formula; symmetry; method; film k at 365 nm; index of refraction of the film at 365 nm
Y4Pd3Al; Pmm2, #25; r2SCAN, with independent particles; 1.97; 2.05
Sc3Hf4Ir4Pt3Sb7; R3m, #160; r2SCAN with the gap of HSE06, with independent particles; 2.51; 4.06
KLaAl4Si4; P-3m1, #164; r2SCAN, with independent particles; 2.45; 3.74
WRe2N; P-6m2, #187; r2SCAN, with independent particles; 2.71; 4.05
MoNiB; Pnma; r2SCAN, with independent particles; 3.06; 2.88
Ba2YCoO5; P21/c, #14; r2SCAN+U with the gap of HSE06, with independent particles; 0.02; 2.17
La4Al4Ge6Si12O13; Immm, #71; r2SCAN with the gap of HSE06, with independent particles; 1.03; 4.16
chalcopyrite CdGeAs2; -; r2SCAN+rVV10 with the gap of HSE06, with independent particles; 1.53; 3.55